r2SCAN+rVV10 predicts that Cs2PuO2Cl4 [C2/m] has a C46 of -2.5 GPa.